DFT results

r²SCAN+rVV10 predicts that a (041)-oriented La2SnSe5 surface (Pbam, No. 55) has a surface formation energy of 0.71 J m-2.